r2SCAN run on Si substituting for Sc at the Σ5 (310)[001] symmetric tilt grain boundary in L12 Al3Sc, GB solute coverage = 1.89 atoms nm⁻² (remark: the solute changed the boundary's structure) finished: shortest Si-Al distance = 2.48 Å, shortest Si-Sc distance = 2.69 Å, expansion normal to the boundary, relative to the clean one = 0.17 Å